Relaxed structures from a DFT study of Li on Ga's site at the threading screw (c-type) dislocation in GaN (P63mc)

They can include metastable forms and reference structures, such as a clean host or a free molecule. Learned potentials proposed many of the starting structures, and made any amorphous part.

The defect in the dipole's cell (Ga335LiN336, charge +1, net moment 1 μB), relaxed in r2SCAN:
672
Lattice="17.5781 -19.2567 2.5678 20.6375 19.2567 -2.5087 0 0 10.3674" pbc="T T T"
N 15.384 13.291 -1.356
N 16.968 10.533 -1.325
N 23.315 10.555 -1.312
N 24.893 13.327 -1.297
N 20.14 10.549 -1.24
N 18.545 13.311 -1.169
N 21.72 13.321 -1.155
N 23.289 16.092 -0.985
Ga 13.752 8.694 -0.904
Ga 26.525 8.727 -0.913
N 20.114 16.081 -0.927
Ga 15.35 11.443 -0.775
Ga 15.348 5.948 -0.657
Ga 24.944 5.971 -0.713
Ga 16.946 8.7 -0.677
Ga 23.338 8.719 -0.683
Ga 24.926 11.474 -0.742
Ga 20.141 8.713 -0.602
Ga 18.539 11.456 -0.606
Ga 21.734 11.466 -0.597
Ga 18.548 5.962 -0.516
Ga 21.745 5.972 -0.532
Ga 16.94 14.201 -0.539
Ga 23.321 14.22 -0.507
Ga 23.355 3.234 -0.377
Ga 20.129 14.209 -0.444
Ga 16.959 3.213 -0.334
Ga 20.156 3.223 -0.295
N 4.25 3.241 -0.247
Ga 18.522 16.952 -0.208
Ga 21.705 16.963 -0.211
Ga 12.197 0.463 0.015
Ga 15.386 0.469 -0.016
Ga 18.576 0.472 -0.008
Ga 21.769 0.485 -0.011
N 32.855 3.26 0.01
N 7.497 3.23 0.061
N 9.263 0.39 0.232
Ga 2.636 2.288 0.238
Ga 23.391 -2.262 0.378
Ga 5.83 2.286 0.355
Ga 34.478 2.28 0.403
N 31.248 5.989 0.447
Ga 13.822 -2.281 0.473
N 9.055 5.951 0.507
N 28.25 -3.21 0.575
Ga 26.607 -2.213 0.615
Ga 31.316 2.266 0.646
N 29.655 3.261 0.579
N 10.621 8.705 0.709
N 29.656 8.734 0.711
Ga 24.983 -5.02 0.789
N 8.945 -3.144 0.768
N 10.743 3.215 0.808
Ga 32.889 5.044 0.837
N 29.79 -5.96 0.851
N 7.426 -5.924 0.908
Ga 12.24 -5.02 0.897
Ga 10.63 -2.241 0.93
Ga 9.053 2.385 0.872
Ga 7.395 5.03 0.876
N 28.076 5.965 0.885
N 12.225 5.947 0.976
N 26.488 8.728 1.043
Ga 10.649 -7.765 1.126
Ga 26.562 -7.795 1.1
N 28.847 0.428 1.059
N 13.794 8.701 1.052
Ga 28.136 -5.042 1.237
N 31.408 -3.205 1.206
N 24.929 5.929 1.243
Ga 8.987 7.776 1.159
N 15.386 11.451 1.179
N 24.898 11.494 1.213
N 5.81 -3.163 1.313
N 26.564 3.119 1.27
Ga 29.734 5.046 1.274
N 15.376 5.923 1.299
N 16.966 8.692 1.278
N 23.324 8.71 1.272
N 18.552 11.466 1.348
Ga 9.059 -4.982 1.352
N 13.803 3.14 1.435
Ga 10.585 5.024 1.394
N 18.559 5.934 1.439
N 21.745 5.939 1.423
N 20.144 8.704 1.352
N 21.727 11.476 1.357
N 16.967 14.229 1.416
N 23.303 14.251 1.448
Ga 7.476 -7.769 1.482
Ga 29.739 -7.803 1.473
Ga 12.165 7.786 1.547
Ga 28.118 7.803 1.513
N 20.132 14.236 1.51
N 34.523 -3.177 1.563
Ga 29.74 -2.383 1.617
Ga 28.238 2.226 1.644
N 16.977 3.168 1.623
N 23.361 3.164 1.58
Ga 31.339 -5.067 1.732
N 7.161 -0.369 1.661
N 20.164 3.178 1.661
Ga 13.756 10.536 1.669
Ga 26.522 10.564 1.698
N 18.532 16.993 1.747
N 21.704 17.001 1.744
Ga 5.873 -5.031 1.778
N 4.163 -0.39 1.81
N 29.684 -0.351 1.755
Ga 26.564 5.023 1.757
Ga 15.349 7.784 1.846
Ga 24.943 7.794 1.819
Ga 7.393 -2.251 1.885
N 1.024 -0.411 1.867
N 32.91 -0.407 1.936
N 15.411 0.398 1.94
N 18.582 0.421 1.947
N 21.753 0.428 1.945
N 24.957 0.38 1.9
Ga 13.754 5.029 1.869
Ga 16.949 10.531 1.907
Ga 23.337 10.553 1.917
Ga 15.361 13.264 1.878
Ga 24.926 13.317 1.931
N 36.074 -0.417 1.952
N 12.249 0.294 1.97
Ga 12.229 2.222 2.05
Ga 23.355 5.05 2.05
Ga 18.548 7.792 1.995
Ga 21.745 7.8 1.986
Ga 20.141 10.545 1.99
Ga 16.953 5.043 2.092
Ga 20.152 5.052 2.147
Ga 18.539 13.288 2.062
Ga 21.732 13.3 2.074
Ga 4.247 -2.28 2.19
Ga 32.918 -2.317 2.214
Ga 24.971 2.298 2.222
N 2.62 2.351 2.195
Ga 23.317 16.057 2.242
N 15.412 -16.021 2.317
N 18.615 -16.022 2.258
N 17.013 -2.335 2.269
N 20.202 -2.327 2.253
N 23.4 -2.333 2.34
Ga 8.803 0.345 2.308
Ga 15.381 2.29 2.311
N 5.806 2.381 2.305
Ga 20.122 16.041 2.302
N 13.833 -2.359 2.425
Ga 18.565 2.303 2.384
Ga 21.757 2.314 2.372
N 34.443 2.33 2.367
N 17.008 -13.285 2.503
N 20.214 -13.285 2.513
N 18.611 -5.071 2.479
N 21.808 -5.069 2.535
N 13.805 -13.274 2.646
N 18.61 -10.548 2.604
N 17.011 -7.811 2.624
N 20.212 -7.809 2.616
N 15.416 -5.078 2.575
N 26.621 -2.364 2.606
Ga 2.602 0.462 2.597
Ga 5.716 0.475 2.586
N 31.23 2.353 2.643
N 23.427 -13.289 2.695
N 15.408 -10.546 2.676
N 21.816 -10.549 2.687
N 25.005 -5.081 2.745
Ga 13.841 -0.457 2.745
Ga 16.996 -0.452 2.69
Ga 20.157 -0.447 2.689
Ga 23.288 -0.445 2.707
Ga 34.504 0.435 2.732
Ga 31.416 0.488 2.748
Ga 37.662 0.452 2.687
Ga 17.024 -16.972 2.815
N 13.813 -7.811 2.784
N 23.411 -7.81 2.762
N 12.228 -5.088 2.85
N 8.966 2.273 2.829
N 7.424 5.062 2.83
N 32.844 5.063 2.796
N 25.018 -10.551 2.925
N 12.205 -10.527 2.894
N 10.675 -2.419 2.89
Ga 26.176 -0.604 2.939
Ga 18.604 -3.204 2.971
Ga 21.779 -3.202 3.013
Ga 4.203 3.212 2.98
Ga 15.425 -14.219 3.126
Ga 18.61 -14.221 3.063
N 10.607 -7.768 3.083
N 26.603 -7.798 3.057
Ga 15.437 -3.209 3.058
Ga 10.714 -0.534 3.102
N 9.033 7.77 3.117
Ga 21.795 -14.221 3.15
Ga 17.017 -11.469 3.234
Ga 20.201 -11.468 3.241
Ga 17.021 -5.961 3.197
Ga 20.198 -5.958 3.181
N 28.196 -5.051 3.196
Ga 24.951 -3.231 3.195
Ga 32.87 3.188 3.229
N 29.637 4.998 3.237
Ga 15.429 -8.716 3.334
Ga 18.61 -8.714 3.254
Ga 21.791 -8.715 3.326
Ga 23.375 -5.962 3.318
N 9.005 -4.99 3.313
Ga 7.378 3.18 3.273
Ga 13.833 -11.459 3.377
Ga 23.384 -11.471 3.408
N 7.429 -7.754 3.44
N 29.784 -7.794 3.431
Ga 13.849 -5.971 3.374
Ga 12.297 -3.239 3.356
N 10.629 4.974 3.356
N 29.905 -2.44 3.525
N 12.205 7.758 3.505
N 28.07 7.781 3.47
Ga 12.238 -8.697 3.557
Ga 24.973 -8.718 3.551
Ga 26.554 -5.963 3.643
N 27.979 2.115 3.634
N 13.786 10.539 3.625
Ga 10.657 -11.452 3.659
Ga 10.651 -5.931 3.714
N 31.398 -5.066 3.689
N 5.839 -4.98 3.736
N 26.478 4.997 3.713
Ga 8.98 5.925 3.731
Ga 31.288 5.936 3.674
N 26.486 10.557 3.654
Ga 28.185 -3.24 3.792
N 7.423 -2.17 3.844
Ga 29.645 3.152 3.801
N 13.798 4.99 3.826
N 15.377 7.77 3.801
N 24.904 7.783 3.775
N 15.355 13.33 3.83
Ga 9.061 -8.691 3.883
Ga 28.15 -8.719 3.891
N 18.552 7.785 3.948
N 21.728 7.792 3.939
Ga 10.573 8.699 3.936
Ga 29.701 8.716 3.937
N 16.957 10.548 3.86
N 20.134 10.556 3.944
N 23.313 10.555 3.871
N 24.891 13.326 3.887
Ga 9.074 -3.164 3.973
N 12.242 2.18 3.995
Ga 10.565 3.138 3.999
N 16.969 5.016 4.046
N 23.312 5.03 4.003
N 18.53 13.325 4.017
N 21.714 13.324 4.029
Ga 29.744 -5.975 4.081
Ga 7.474 -5.929 4.135
N 4.247 -2.233 4.146
N 20.143 5.028 4.1
Ga 28.114 5.954 4.11
N 32.959 -2.273 4.171
N 24.871 2.252 4.176
Ga 12.155 5.933 4.203
N 23.283 16.093 4.199
Ga 29.784 -0.742 4.329
N 15.383 2.25 4.264
N 18.559 2.266 4.338
N 21.728 2.272 4.325
Ga 13.75 8.703 4.279
Ga 26.524 8.721 4.27
N 20.1 16.089 4.258
Ga 15.339 11.468 4.407
Ga 24.925 11.473 4.441
Ga 31.364 -3.294 4.483
Ga 5.891 -3.176 4.537
N 5.843 0.536 4.518
Ga 26.527 3.203 4.466
Ga 15.345 5.953 4.526
Ga 24.936 5.968 4.468
Ga 16.94 8.71 4.506
Ga 23.336 8.719 4.499
N 16.97 -0.49 4.644
N 20.142 -0.486 4.641
N 2.637 0.501 4.55
N 37.661 0.489 4.642
Ga 20.137 8.719 4.581
Ga 18.532 11.466 4.578
Ga 21.731 11.468 4.586
Ga 16.922 14.224 4.647
N 13.772 -0.507 4.702
N 23.286 -0.487 4.658
N 31.289 0.385 4.718
N 34.476 0.476 4.689
Ga 13.742 3.202 4.657
Ga 18.542 5.967 4.667
Ga 21.738 5.977 4.651
Ga 20.121 14.215 4.74
Ga 23.317 14.221 4.677
N 17.005 -16.92 4.772
Ga 34.513 -3.23 4.792
N 26.331 -0.504 4.792
Ga 16.951 3.216 4.849
Ga 23.327 3.244 4.801
N 18.59 -3.229 4.925
Ga 7.502 -0.403 4.9
Ga 27.964 0.474 4.851
N 4.247 3.24 4.937
Ga 20.141 3.228 4.889
N 18.604 -14.176 5.017
N 15.387 -3.232 5.015
N 21.79 -3.229 4.967
Ga 4.253 -0.449 5.043
Ga 18.503 16.964 4.978
Ga 21.697 16.965 4.972
N 15.403 -14.184 5.081
N 21.802 -14.166 5.104
N 20.205 -5.968 5.135
N 24.986 -3.24 5.148
Ga 1.052 -0.462 5.096
N 10.461 -0.405 5.084
N 17.004 -11.444 5.188
N 20.207 -11.439 5.194
N 18.606 -8.705 5.207
N 17 -5.969 5.151
Ga 32.897 -0.511 5.172
Ga 36.081 -0.476 5.184
Ga 12.193 0.464 5.199
Ga 15.377 0.469 5.169
Ga 18.553 0.473 5.178
Ga 21.708 0.485 5.184
Ga 24.803 0.542 5.194
N 7.495 3.231 5.244
N 32.796 3.198 5.191
N 13.801 -11.447 5.333
N 15.401 -8.706 5.288
N 21.811 -8.708 5.28
N 13.792 -5.963 5.33
N 23.41 -5.972 5.274
N 12.162 -3.205 5.319
N 23.412 -11.447 5.362
N 9.26 0.389 5.415
Ga 2.632 2.288 5.422
Ga 15.419 -16.059 5.543
Ga 18.603 -16.05 5.486
N 12.195 -8.703 5.513
N 25.017 -8.714 5.508
Ga 16.997 -2.284 5.499
Ga 20.177 -2.282 5.483
Ga 5.827 2.286 5.539
N 10.605 -11.47 5.617
N 26.619 -5.947 5.599
Ga 23.355 -2.274 5.567
Ga 34.457 2.265 5.589
N 31.23 5.962 5.63
Ga 17.011 -13.303 5.732
Ga 20.194 -13.297 5.742
N 10.586 -5.935 5.674
Ga 18.601 -5.038 5.71
N 28.247 -3.141 5.732
Ga 13.818 -2.282 5.658
N 9.053 5.952 5.691
Ga 18.605 -10.547 5.835
N 9.017 -8.703 5.839
N 28.198 -8.721 5.848
Ga 20.198 -7.793 5.847
Ga 15.419 -5.038 5.806
Ga 21.785 -5.038 5.765
Ga 26.525 -2.309 5.847
N 29.561 3.19 5.757
Ga 13.83 -13.305 5.874
Ga 23.378 -13.303 5.921
Ga 15.421 -10.548 5.907
Ga 21.791 -10.548 5.917
Ga 17.013 -7.793 5.855
Ga 31.255 2.246 5.879
N 10.62 8.709 5.892
N 29.654 8.729 5.894
Ga 13.829 -7.791 6.015
Ga 23.383 -7.797 5.993
N 29.78 -5.939 6.035
Ga 24.96 -5.039 5.989
N 8.943 -3.146 5.952
N 10.741 3.215 5.992
Ga 32.871 5.018 6.024
Ga 12.236 -10.546 6.121
N 7.425 -5.927 6.092
Ga 12.238 -5.022 6.082
Ga 10.628 -2.243 6.115
Ga 9.051 2.385 6.056
Ga 7.394 5.031 6.06
N 28.06 5.963 6.064
Ga 24.979 -10.556 6.153
N 12.223 5.948 6.16
N 13.793 8.704 6.235
N 26.485 8.729 6.226
Ga 10.646 -7.77 6.31
Ga 26.566 -7.784 6.286
Ga 8.986 7.778 6.342
Ga 28.148 -4.982 6.421
N 31.302 -3.097 6.424
N 26.467 3.191 6.433
Ga 29.711 5.029 6.44
N 24.901 5.958 6.424
N 15.386 11.455 6.36
N 24.897 11.495 6.396
Ga 9.058 -4.984 6.536
N 5.807 -3.164 6.497
N 15.374 5.925 6.483
N 16.964 8.694 6.46
N 20.139 8.709 6.535
N 23.315 8.72 6.454
N 18.549 11.471 6.531
N 21.724 11.48 6.54
N 13.801 3.14 6.619
Ga 10.584 5.024 6.577
N 18.554 5.936 6.622
N 21.731 5.949 6.606
N 16.966 14.241 6.6
N 23.304 14.252 6.631
Ga 7.475 -7.772 6.666
Ga 29.735 -7.785 6.659
N 34.485 -3.148 6.75
Ga 12.164 7.787 6.73
Ga 28.116 7.803 6.696
N 20.133 14.238 6.693
N 7.158 -0.37 6.845
N 28.031 0.433 6.843
N 16.972 3.169 6.806
N 20.152 3.181 6.845
N 23.326 3.188 6.76
Ga 31.303 -5.005 6.917
Ga 28.11 2.366 6.917
Ga 26.528 5.064 6.94
Ga 13.756 10.539 6.851
Ga 26.522 10.565 6.882
N 18.541 16.998 6.93
N 21.708 17.001 6.927
Ga 5.872 -5.032 6.962
Ga 29.7 -2.099 6.992
N 4.157 -0.391 6.993
Ga 15.348 7.785 7.029
Ga 24.933 7.811 7.005
Ga 7.391 -2.252 7.069
N 1.01 -0.408 7.051
N 36.035 -0.404 7.14
N 32.779 -0.335 7.142
N 15.408 0.397 7.125
N 18.576 0.421 7.134
N 21.743 0.427 7.139
N 24.874 0.44 7.127
Ga 13.753 5.029 7.052
Ga 16.949 10.532 7.088
Ga 23.334 10.559 7.101
Ga 15.364 13.267 7.056
Ga 24.927 13.317 7.115
N 12.247 0.293 7.154
Ga 12.228 2.222 7.234
Ga 23.338 5.066 7.236
Ga 18.545 7.794 7.178
Ga 21.74 7.807 7.17
Ga 20.139 10.549 7.173
Ga 18.538 13.293 7.243
Ga 16.951 5.044 7.276
Ga 20.146 5.055 7.331
Ga 21.732 13.302 7.257
N 18.607 -16.024 7.442
Ga 4.243 -2.28 7.373
N 20.196 -2.327 7.438
Ga 32.878 -2.257 7.409
Ga 24.929 2.343 7.426
N 2.617 2.351 7.378
Ga 23.32 16.056 7.425
N 15.391 -16.032 7.499
N 17.01 -2.336 7.454
N 23.389 -2.323 7.524
Ga 8.801 0.344 7.491
Ga 15.379 2.29 7.495
N 34.44 2.349 7.544
N 5.804 2.38 7.488
Ga 20.126 16.042 7.484
N 13.831 -2.359 7.609
N 29.189 -0.168 7.571
Ga 18.56 2.303 7.568
Ga 21.745 2.314 7.555
N 17 -13.291 7.686
N 20.211 -13.286 7.697
N 18.608 -5.073 7.664
N 21.804 -5.067 7.719
N 13.788 -13.296 7.83
N 18.607 -10.55 7.788
N 17.008 -7.814 7.808
N 20.21 -7.809 7.8
N 15.414 -5.08 7.76
N 26.589 -2.339 7.791
Ga 26.44 -0.44 7.836
Ga 2.595 0.462 7.78
Ga 5.713 0.474 7.769
N 31.223 2.421 7.831
N 23.426 -13.289 7.879
N 15.401 -10.554 7.86
N 21.815 -10.548 7.871
N 23.411 -7.804 7.948
N 24.998 -5.053 7.944
Ga 13.839 -0.458 7.93
Ga 16.994 -0.452 7.875
Ga 20.158 -0.446 7.875
Ga 23.312 -0.435 7.91
Ga 34.44 0.455 7.911
Ga 37.642 0.455 7.869
Ga 17.014 -16.974 7.998
N 13.81 -7.816 7.968
N 12.227 -5.09 8.034
N 8.966 2.271 8.012
N 7.423 5.061 8.013
N 32.851 5.081 7.975
N 12.199 -10.538 8.077
N 25.018 -10.548 8.109
N 10.674 -2.42 8.074
Ga 31.2 0.525 8.087
Ga 18.607 -14.222 8.247
N 26.603 -7.789 8.241
Ga 15.435 -3.21 8.242
Ga 18.602 -3.204 8.155
Ga 21.782 -3.197 8.194
Ga 4.202 3.212 8.163
Ga 15.417 -14.227 8.311
Ga 21.793 -14.221 8.334
N 10.606 -7.771 8.267
Ga 10.713 -0.534 8.286
N 9.032 7.767 8.3
Ga 17.014 -11.472 8.418
Ga 20.2 -11.468 8.425
Ga 18.609 -8.716 8.438
Ga 17.02 -5.963 8.381
Ga 20.198 -5.957 8.365
N 28.199 -5.03 8.379
Ga 24.972 -3.177 8.386
Ga 32.883 3.203 8.42
N 29.655 5.074 8.396
Ga 15.426 -8.721 8.517
Ga 21.792 -8.712 8.511
Ga 23.378 -5.951 8.503
N 9.005 -4.991 8.497
Ga 12.296 -3.24 8.539
Ga 7.378 3.179 8.456
N 10.629 4.972 8.539
Ga 13.826 -11.471 8.56
Ga 23.384 -11.469 8.591
N 7.43 -7.755 8.623
N 29.783 -7.787 8.615
Ga 13.848 -5.974 8.557
Ga 12.236 -8.703 8.739
Ga 24.974 -8.712 8.733
N 12.206 7.753 8.688
N 28.072 7.799 8.652
Ga 10.651 -11.463 8.841
Ga 26.557 -5.945 8.812
N 13.791 10.528 8.807
N 26.487 10.562 8.838
Ga 10.651 -5.933 8.898
N 31.405 -5.062 8.862
N 5.84 -4.981 8.92
N 29.902 -2.328 8.872
N 28.08 2.307 8.86
N 26.49 5.019 8.901
Ga 8.98 5.923 8.915
Ga 31.307 5.973 8.856
Ga 28.244 -3.21 8.979
N 7.424 -2.171 9.027
Ga 29.736 3.27 9
N 13.8 4.987 9.01
N 15.38 7.765 8.985
N 24.905 7.788 8.961
Ga 9.061 -8.694 9.066
Ga 28.149 -8.713 9.073
N 18.557 7.778 9.131
N 21.731 7.788 9.124
Ga 10.572 8.694 9.119
Ga 29.705 8.727 9.121
Ga 9.075 -3.165 9.156
N 12.245 2.179 9.18
Ga 10.567 3.137 9.184
N 16.973 5.012 9.23
N 23.322 5.027 9.19
Ga 29.746 -5.963 9.259
Ga 7.474 -5.93 9.319
N 4.25 -2.233 9.329
N 20.15 5.024 9.285
Ga 28.123 5.978 9.296
N 32.975 -2.23 9.356
N 15.389 2.249 9.449
N 24.926 2.279 9.376
Ga 12.156 5.929 9.387
Ga 28.323 0.487 9.481
N 18.57 2.266 9.523
N 21.752 2.273 9.51
Ga 31.372 -3.278 9.622
Ga 5.893 -3.176 9.721
N 2.644 0.501 9.733
N 5.847 0.536 9.701
Ga 26.568 3.233 9.685
N 16.985 -0.488 9.83
N 20.182 -0.479 9.83
N 26.633 -0.411 9.82
N 37.677 0.494 9.822
Ga 13.746 3.2 9.842
N 13.779 -0.506 9.886
N 23.387 -0.466 9.862
N 34.519 0.502 9.862
N 17.002 -16.917 9.954
Ga 34.514 -3.215 9.972
N 31.374 0.573 9.98
N 18.603 -3.224 10.11
Ga 7.505 -0.402 10.083
N 18.604 -14.175 10.201
N 15.393 -3.229 10.198
N 21.816 -3.216 10.152
Li 30.203 -0.853 10.163
Ga 4.258 -0.45 10.226
N 15.406 -14.179 10.265
N 21.802 -14.166 10.287
N 17.005 -5.965 10.335
N 20.214 -5.962 10.319
Ga 1.06 -0.461 10.278
N 10.464 -0.404 10.267
Ga 32.918 -0.445 10.327
Ga 25.01 0.501 10.283
N 17.007 -11.441 10.371
N 20.209 -11.438 10.378
N 18.61 -8.702 10.391
N 25.048 -3.19 10.351
Ga 36.097 -0.471 10.359
N 13.806 -11.439 10.514
N 23.412 -11.449 10.545
N 15.404 -8.702 10.471
N 21.816 -8.702 10.464
N 13.795 -5.958 10.513
N 23.423 -5.957 10.46
N 12.165 -3.203 10.502
Ga 15.419 -16.056 10.727
Ga 18.602 -16.05 10.67
N 12.2 -8.693 10.695
N 25.015 -8.718 10.69
Ga 17.005 -2.282 10.682
Ga 20.195 -2.278 10.664
N 10.615 -11.444 10.796
N 26.618 -5.965 10.772
Ga 17.014 -13.3 10.916
Ga 20.195 -13.296 10.926
N 10.588 -5.931 10.857
Ga 18.607 -5.034 10.893
Ga 21.795 -5.03 10.947
Ga 18.607 -10.544 11.018
N 9.019 -8.694 11.022
N 28.197 -8.728 11.031
Ga 17.017 -7.79 11.038
Ga 20.202 -7.789 11.03
Ga 15.423 -5.035 10.989
Ga 13.837 -13.296 11.057
Ga 23.377 -13.304 11.105
Ga 15.425 -10.544 11.09
Ga 21.793 -10.545 11.1
Ga 13.833 -7.785 11.198
Ga 23.388 -7.789 11.175
Ga 24.977 -10.559 11.336
Ga 12.244 -10.533 11.305
